DFT results

Cu2O5Se (C2/c); r2SCAN+U; net magnetization 0.00 Bohr magnetons per atom
AgCrTiS4 (P1); DFT (r2SCAN); net magnetization 0.00 Bohr magnetons per atom